First-principles data

Q: What does DFT-r2SCAN give for substitutional phosphorus on an niobium site in a-Ni₆₀Nb₄₀ (mean value over the sites sampled) (remark: not checked against measurements; a learned potential made the glass; some hops differ from the host atom's; only 1 site gave a value; sites were chosen for an easy hop of the host's atom)?
A: The solute–vacancy binding energy for an adjacent Nb vacancy (positive = attraction) is 0.08 eV.